tetragonal F4GaNa (I-4m2)
functional: PBE
remark: without LO-TO splitting
highest-frequency Γ mode without LO–TO splitting: 587 cm⁻¹

monoclinic O4RuTa (P21/c)
functional: MACE-MPA-0 (machine-learned potential)
modulus of rigidity (Hill average): 91.00 GPa
Young's modulus (Voigt–Reuss–Hill average): 243.4 GPa